Calculated properties

crystal; space group; case; theory; result
In4GaAlN6; Cm; (010) surface, 10.2 Å film; PBE0@PBE; electron affinity χ 4.0 eV
Bi4S3Te3; -; sheet; LDA; E_vac − E_VBM 6.0 eV